Simulation summary

When P_i migration in ZnTe (space group F-43m) (zinc-blende, q = -1) is calculated with hybrid DFT (HSE06) (remark: The final single points moved r2SCAN's barrier by -0.15 eV, so it depends on the k-points, or on which electronic state a run finds), the migration barrier at least along [1 0 -1] is 0.56 eV.
When Ge on Si's site in alpha-Si3N4 (space group P31c) (site 6c at 0.08 0.51 0, in the growth that favours it most) is calculated with r2SCAN with HSE06 band edges, the defect formation energy of the 0 charge state for E_F at the valence band edge is 1.16 eV, the defect formation energy of the -1 charge state for E_F at the valence band edge is 6.88 eV and the defect formation energy of the -2 charge state for E_F at the valence band edge is 11.05 eV.